Simulation summary

| formula | symmetry | functional | result |
|---|---|---|---|
| In3Rh2 | P-3m1, trigonal | r2SCAN meta-GGA | perceptual lightness L* 76; a* value 6; b* coordinate in CIELAB colour space 12; chroma (C*_ab) 13 |
| NiCuCsF5 | Imma, orthorhombic | r2SCAN+U | volume 15 Å3/atom |
| Rb3Ca2HgF9 | P-3m1 | r2SCAN meta-GGA | ΔE_f -3.2 eV/atom |
| AcCrOTe2 | C2/m | r2SCAN meta-GGA | volume 24 Å3/atom |
| IrTe7Cl7 | P-1, triclinic | r2SCAN+rVV10 | 5d-projected electron count per Ir site in the occupied bands 8.1; centroid of the occupied Ir 5d PDOS (E_VBM = 0) -2.53 eV; 5s-projected electron count per Te site in the occupied bands 1.9; centroid of the occupied Te 5s PDOS (E_VBM = 0) -10.98 eV; 5p-projected electron count per Te site in the occupied bands 3.6; centroid of the occupied Te 5p PDOS (E_VBM = 0) -3.29 eV |
| NpRa2NaO6 | Fm-3m, cubic | r2SCAN + SOC | spin splitting of the valence band 0.00 meV; k-linear spin-splitting coefficient of the valence band 0.00 eV Å; conduction band spin-splitting energy 0.00 meV; conduction band spin splitting parameter α_c 0.00 eV Å |
| AlHf4As | I422, tetragonal | r2SCAN meta-GGA | principal EFG component V_zz at the Hf site -15.2 ×10²¹ V/m²; asymmetry parameter of the electric field gradient at Hf 0.78; absolute value of eQV_zz/h at the hafnium nucleus 1237 MHz; highest zero-field quadrupole resonance frequency of the Hf nuclei 248 MHz; principal EFG component V_zz at the Al site 4.64 ×10²¹ V/m²; asymmetry parameter of the electric field gradient at Al 0.00 |
| Zn6SrSi2 | P4/mmm, tetragonal | r2SCAN meta-GGA | ħω_p (intraband, unscreened) 5.58 eV; lowest principal unscreened plasma frequency 5.30 eV; lowest plasmon frequency 13.17 eV; LSPR quality factor −ε′/ε″ (λ = 633 nm) 0.23; absorptance averaged over the solar spectrum in the opaque limit 35 %; T_vis of a 10 nm film 16 % |
| Y2MgCBi | P4/mmm, tetragonal | r2SCAN meta-GGA | Im ε_inter at ħω = 0.5 eV 2.5; Im ε_inter at ħω = 0.75 eV 10; Im ε_inter at ħω = 1 eV 13; Im ε_inter at ħω = 1.25 eV 12; Im ε_inter at ħω = 1.5 eV 14; Im ε_inter at ħω = 2 eV 11 |
| VCoSi | F-43m | r2SCAN meta-GGA | ΔE_f -0.5 eV/atom |
| NiMo3B3 | Cmcm, orthorhombic | r2SCAN meta-GGA | perceptual lightness L* 81; a* value -1; b* coordinate in CIELAB colour space 6; chroma (C*_ab) 6 |
| ordered Cs1.5Na0.5NpSe3 | C2/m, monoclinic | HSE06 hybrid DFT | calculated band gap 2.3 eV |